First-principles data

Within DD-RSH-CAM with spin-orbit coupling, Li5Ag5Sc6In4O20 (C2/m, no. 12) is found to have a calculated band gap of 4.38 eV.

Na8Bi3Nb5O24 (R3, no. 146) was studied in r²SCAN, where its bulk modulus B equals 77 GPa.